Computed values

crystal & symmetry & case & method & result \\
\hline
PtGdMgGe$_2$ & #119 & - & DFT-r2SCAN & density of states within about 0.2 eV of the Fermi energy 0.219 states/eV per atom; degree of spin polarisation around E$_F$ -16.74 %; largest on-site spin moment 7.124 μ_B \\
orthorhombic NiPtB₂ & Pmn2₁ & - & PBEsol+DMFT & largest long-lived d-shell local moment in the paramagnetic state 0.048 μ_B; maximum equal-time d-shell moment 1.043 μ_B; mass enhancement m*/m 1.100 \\
delafossite YCuO2 & R-3m & - & RPA@r²SCAN & formation energy from the elements -2.65 eV per atom \\
3R-WS$_2$ & #160 & [11$\bar{2}$0] axis strained uniaxially by +1% & rev-vdW-DF2 & strain energy 1.180 meV atom⁻¹; uniaxial stress (tension positive) 2.191 GPa \\